Computed values

r²SCAN+rVV10 gives W₃NaO₉ (Cmmm, No. 65) a density ρ of 7.16 g/cm³, an E_compound − E_competing phases of 4 meV/atom, a cohesive energy of the solid of 6.35 eV atom⁻¹ and a N(E_F) of 0.13 per eV per atom.
PBE gives CoThP (I4₁md, No. 109) a density ρ of 9.83 g/cm³, an E_compound − E_competing phases of -91 meV/atom, a cohesive energy of the solid of 6.08 eV atom⁻¹ and a N(E_F) of 0.72 per eV per atom.
rev-vdW-DF2 predicts that Bi2SI (R-3m) has a density ρ of 7.19 g/cm³, an E_compound − E_competing phases of 33 meV/atom and a N(E_F) of 0.05 per eV per atom.
PBEsol gives Pt₂Ge (I4/mmm, No. 139) a density ρ of 15.60 g/cm³ and a N(E_F) of 0.27 per eV per atom.
vdW-DF3-opt2 gives AuK₂As (Cmcm, No. 63) a density ρ of 5.04 g/cm³ and an E_compound − E_competing phases of -58 meV/atom.
r2SCAN predicts that PdIrLu₂ (P4/mmm, No. 123) has a density ρ of 13.98 g/cm³, an E_compound − E_competing phases of 33 meV/atom, a cohesive energy of the solid of 5.96 eV atom⁻¹ and a N(E_F) of 0.51 per eV per atom.
In experiments on Li2TiO3 (C2/c), the density is 3.412 g/cm³ (β, ceramic, biphasic sample, nominal 50 mol% Li2TiO3 in Li4SiO4, XRD Rietveld refinement). r2SCAN gives monoclinic lithium metatitanate a density ρ of 3.46 g/cm³, an E_compound − E_competing phases of -56 meV/atom and a cohesive energy of the solid of 5.60 eV atom⁻¹.
r²SCAN+rVV10 predicts that VLi₂O₂N (Cmcm, No. 63) has a density ρ of 2.78 g/cm³, an E_compound − E_competing phases of 36 meV/atom and a cohesive energy of the solid of 5.14 eV atom⁻¹.
r2SCAN predicts that ReZn₂KN₄ (P3, No. 143) has a density ρ of 5.24 g/cm³ and a cohesive energy of the solid of 4.03 eV atom⁻¹.
r2SCAN predicts that TcZr₆Te₂ (P6̄2m, No. 189) has a density ρ of 7.63 g/cm³, an E_compound − E_competing phases of 11 meV/atom, a cohesive energy of the solid of 5.58 eV atom⁻¹ and a N(E_F) of 1.01 per eV per atom.
r2SCAN gives Li8PbO6 (R-3) a density ρ of 4.33 g/cm³, an E_compound − E_competing phases of -7 meV/atom and a cohesive energy of the solid of 4.01 eV atom⁻¹.
r²SCAN+rVV10 gives ReNa₃O₂N₂ (Fmm2, No. 42) a density ρ of 4.14 g/cm³, an E_compound − E_competing phases of -12 meV/atom and a cohesive energy of the solid of 4.52 eV atom⁻¹.
r²SCAN+rVV10 gives InKIBr₃ (Pm, No. 6) a density ρ of 3.74 g/cm³ and a cohesive energy of the solid of 2.81 eV atom⁻¹.
r²SCAN+D4 predicts that Ta₂Ti₂S₅ (R3m, No. 160) has a density ρ of 6.95 g/cm³, an E_compound − E_competing phases of 67 meV/atom and a N(E_F) of 0.30 per eV per atom.
r²SCAN+rVV10 gives Pd₃NaTe₂ (P6/mmm, No. 191) a density ρ of 7.51 g/cm³, an E_compound − E_competing phases of 236 meV/atom, a cohesive energy of the solid of 3.55 eV atom⁻¹ and a N(E_F) of 0.51 per eV per atom.
r2SCAN predicts that InCsO₂ (P6₃/mmc, No. 194) has a density ρ of 6.85 g/cm³, an E_compound − E_competing phases of 43 meV/atom and a cohesive energy of the solid of 3.83 eV atom⁻¹.